Calculated properties

Calculations on [Zr(OH)3(H2O)3]+ in water (six-coordinate octahedral, total spin 0) with B3LYP-D4/C-PCM with 12 explicit outer waters yield an average Zr–OH bond length of 2.008 Å, an average Zr–O distance to the coordinated water molecules of 2.275 Å, a mean H-bond count with outer waters (solute as donor) of 8 and a mean number of hydrogen bonds donated to the solute by outer-shell water molecules of 3.5.